First-principles data

Compound & Case & Functional & Pd–N distance to coordinated ammonia [Å] & Length of the Pd–O(aqua) bond [Å] \\
\hline
aqueous [Pd(NH3)2(H2O)2]²⁺ ion & singlet, square-planar structure & B3LYP-D4/C-PCM with no outer waters & 2.023 & 2.091 \\